DFT results

## Cu2HgSnTe3Se in Cm, #8, holes in the valence band
HSE06 + spin-orbit coupling results
S at carrier concentration 1e+18 cm⁻³ and T = 900 K: -85 uV/K
S at carrier concentration 1e+19 cm⁻³ and T = 900 K: 26 uV/K
S at carrier concentration 1e+20 cm⁻³ and T = 900 K: 211 uV/K
S at carrier concentration 1e+21 cm⁻³ and T = 900 K: 95 uV/K

## NaCu2NbS4 in Ama2, #40, holes in the valence band
r²SCAN + spin-orbit coupling results
S at carrier concentration 1e+18 cm⁻³ and T = 900 K: 787 uV/K
S at carrier concentration 1e+19 cm⁻³ and T = 900 K: 589 uV/K
S at carrier concentration 1e+20 cm⁻³ and T = 900 K: 391 uV/K
S at carrier concentration 1e+21 cm⁻³ and T = 900 K: 192 uV/K

## Li2Ga2GeS6 in Fdd2, #43, holes in the valence band
HSE06 + spin-orbit coupling results
S at carrier concentration 1e+18 cm⁻³ and T = 900 K: 733 uV/K
S at carrier concentration 1e+19 cm⁻³ and T = 900 K: 535 uV/K
S at carrier concentration 1e+20 cm⁻³ and T = 900 K: 340 uV/K
S at carrier concentration 1e+21 cm⁻³ and T = 900 K: 161 uV/K

## Li6Nb2O7 in P-1, #2, holes in the valence band
r²SCAN + spin-orbit coupling results
remark: The undoped crystal's own electrons and holes change the coefficient by 10 μV/K or more up to 10¹⁹ per cm³ at 600 K and up to 10²⁰ at 900 K, and the second set's often at heavier doping and lower temperature too. Those values hang on the gap, and on giving electrons and holes the same relaxation time. r2SCAN usually makes a gap too narrow. HSE06 gives these bands a gap of 1.28 eV
S at carrier concentration 1e+18 cm⁻³ and T = 900 K: 66 uV/K
S at carrier concentration 1e+19 cm⁻³ and T = 900 K: 122 uV/K
S at carrier concentration 1e+20 cm⁻³ and T = 900 K: 316 uV/K
S at carrier concentration 1e+21 cm⁻³ and T = 900 K: 174 uV/K

## tantalum monoboride in Cmcm, #63, holes in the valence band
HSE06 + spin-orbit coupling results
S at carrier concentration 1e+18 cm⁻³ and T = 900 K: -33 uV/K
S at carrier concentration 1e+19 cm⁻³ and T = 900 K: -33 uV/K
S at carrier concentration 1e+20 cm⁻³ and T = 900 K: -33 uV/K
S at carrier concentration 1e+21 cm⁻³ and T = 900 K: -32 uV/K

## ZrGeF6 in P2/c, #13, conduction-band electrons
HSE06 + spin-orbit coupling results
S at carrier concentration 1e+18 cm⁻³ and T = 900 K: -807 uV/K
S at carrier concentration 1e+19 cm⁻³ and T = 900 K: -609 uV/K
S at carrier concentration 1e+20 cm⁻³ and T = 900 K: -410 uV/K
S at carrier concentration 1e+21 cm⁻³ and T = 900 K: -212 uV/K

## marcasite-type ruthenium diarsenide, conduction-band electrons
HSE06 + spin-orbit coupling results
S at carrier concentration 1e+18 cm⁻³ and T = 900 K: -426 uV/K
S at carrier concentration 1e+19 cm⁻³ and T = 900 K: -456 uV/K
S at carrier concentration 1e+20 cm⁻³ and T = 900 K: -266 uV/K
S at carrier concentration 1e+21 cm⁻³ and T = 900 K: -118 uV/K

## YWN3 in C2/c, #15, holes in the valence band
r²SCAN + spin-orbit coupling results
S at carrier concentration 1e+18 cm⁻³ and T = 900 K: 742 uV/K
S at carrier concentration 1e+19 cm⁻³ and T = 900 K: 544 uV/K
S at carrier concentration 1e+20 cm⁻³ and T = 900 K: 349 uV/K
S at carrier concentration 1e+21 cm⁻³ and T = 900 K: 181 uV/K